Computed values

DFT-r2SCAN run on CaZrFe2Si2C (Cm) finished: main component Vzz of the EFG tensor at Ca = -0.26 ×10²¹ V/m², asymmetry parameter of the electric field gradient at Ca = 0.58, unsigned quadrupole coupling constant (QCC) of Ca = 0.254 MHz, highest NQR transition frequency for Ca = 0.052 MHz, main component Vzz of the EFG tensor at Zr = -2.66 ×10²¹ V/m², asymmetry parameter of the electric field gradient at Zr = 0.64
r2SCAN+rVV10 run on barium strontium antimonide Ba5SrSb4 (C2/m) finished: main component Vzz of the EFG tensor at Sr = 7.11 ×10²¹ V/m², asymmetry parameter of the electric field gradient at Sr = 0.55, unsigned quadrupole coupling constant (QCC) of Sr = 52.4 MHz, highest NQR transition frequency for Sr = 8.52 MHz
r2SCAN+U run on quadruple perovskite Fe4Cu3TmO12 finished: main component Vzz of the EFG tensor at Tm = 0.00 ×10²¹ V/m², main component Vzz of the EFG tensor at Cu = -12.7 ×10²¹ V/m², asymmetry parameter of the electric field gradient at Cu = 0.34, unsigned quadrupole coupling constant (QCC) of Cu = 67.5 MHz, highest NQR transition frequency for Cu = 34.4 MHz, main component Vzz of the EFG tensor at Fe = -1.20 ×10²¹ V/m²
r2SCAN+rVV10 run on (H3O)4(SO4)2·9H2O (Cm) finished: main component Vzz of the EFG tensor at S = 1.19 ×10²¹ V/m², asymmetry parameter of the electric field gradient at S = 0.97, unsigned quadrupole coupling constant (QCC) of S = 2.00 MHz, highest NQR transition frequency for S = 1.14 MHz
r2SCAN+U run on silver mercury vanadium oxide Ag3HgVO4 (P1) finished: main component Vzz of the EFG tensor at V = 0.71 ×10²¹ V/m², asymmetry parameter of the electric field gradient at V = 0.42, unsigned quadrupole coupling constant (QCC) of V = 0.893 MHz, highest NQR transition frequency for V = 0.188 MHz
DFT-r2SCAN run on Y3InC (Pm-3m) finished: main component Vzz of the EFG tensor at Y = -21.8 ×10²¹ V/m², asymmetry parameter of the electric field gradient at Y = 0.00, main component Vzz of the EFG tensor at In = 0.00 ×10²¹ V/m², main component Vzz of the EFG tensor at C = 0.00 ×10²¹ V/m²
DFT-r2SCAN run on Pd-Pt-Zn compound PdPtZn (Cmcm) finished: main component Vzz of the EFG tensor at Pd = 2.05 ×10²¹ V/m², asymmetry parameter of the electric field gradient at Pd = 0.17, unsigned quadrupole coupling constant (QCC) of Pd = 32.6 MHz, highest NQR transition frequency for Pd = 9.74 MHz, main component Vzz of the EFG tensor at Zn = -1.61 ×10²¹ V/m², asymmetry parameter of the electric field gradient at Zn = 0.01
r2SCAN+rVV10 run on C26H31NO4 (P1) finished: main component Vzz of the EFG tensor at N = -10.7 ×10²¹ V/m², asymmetry parameter of the electric field gradient at N = 0.02, unsigned quadrupole coupling constant (QCC) of N = 5.29 MHz, highest NQR transition frequency for N = 3.99 MHz
DFT-r2SCAN run on RbBaSiO3(OH) (P21) finished: main component Vzz of the EFG tensor at Rb = 4.22 ×10²¹ V/m², asymmetry parameter of the electric field gradient at Rb = 1, unsigned quadrupole coupling constant (QCC) of Rb = 13.6 MHz, highest NQR transition frequency for Rb = 7.86 MHz, main component Vzz of the EFG tensor at Ba = -13.6 ×10²¹ V/m², asymmetry parameter of the electric field gradient at Ba = 0.58
r2SCAN+U+rVV10 run on cesium strontium copper chloride CsSrCu2Cl6 (P-1) finished: main component Vzz of the EFG tensor at Cs = 3.12 ×10²¹ V/m², asymmetry parameter of the electric field gradient at Cs = 0.89, unsigned quadrupole coupling constant (QCC) of Cs = 0.259 MHz, highest NQR transition frequency for Cs = 0.051 MHz, main component Vzz of the EFG tensor at Sr = -1.49 ×10²¹ V/m², asymmetry parameter of the electric field gradient at Sr = 0.56
DFT-r2SCAN run on Ca-La-Mg compound CaLa4Mg2 (R-3m) finished: main component Vzz of the EFG tensor at Ca = -0.34 ×10²¹ V/m², asymmetry parameter of the electric field gradient at Ca = 0.00, unsigned quadrupole coupling constant (QCC) of Ca = 0.337 MHz, highest NQR transition frequency for Ca = 0.072 MHz, main component Vzz of the EFG tensor at Mg = -0.22 ×10²¹ V/m², asymmetry parameter of the electric field gradient at Mg = 0.00
DFT-r2SCAN run on zirconium nickel aluminum silicide Zr2Ni4AlSi3 (P-4m2) finished: main component Vzz of the EFG tensor at Zr = 4.88 ×10²¹ V/m², asymmetry parameter of the electric field gradient at Zr = 0.65, unsigned quadrupole coupling constant (QCC) of Zr = 20.7 MHz, highest NQR transition frequency for Zr = 5.82 MHz, main component Vzz of the EFG tensor at Al = -1.16 ×10²¹ V/m², asymmetry parameter of the electric field gradient at Al = 0.00